DFT results

r2SCAN on r2SCAN+rVV10 geometries gives a surface Mo atom (bonded to 2 O and 10 Mo, and to O of the adsorbate; 1.1 Å below the adsorbate-free surface's top heavy atom) beside reacted Si(OEt)4 (split into C6H15O3Si (on Mo and O) and C2H5O (on Mo)) on Mo(110)-(2×1)-O (θ = 1/2, 3-fold hollow sites) (at a coverage of 0.89/nm²) (remark: other products may be lower) a Bader charge of Mo (ground state) of 0.72 e and a Bader charge of Mo (with the core hole, counting its charge) of 0.28 e.